DFT results

The (100) surface of InGa2P3 (C2) (17.7 Å film) was studied in r2SCAN+D3(BJ)-ATM+SOC (remark: doubtful: it includes the strain energy of another functional's geometry), where its γ_surf equals 0.94 J/m². Within r2SCAN+rVV10, the (0001) AgAu3 surface (P6_3/mmc, #194) (4.8 Å thick film) (remark: doubtful: it includes the strain energy of another functional's geometry) is found to have a γ_surf of 1.06 J/m².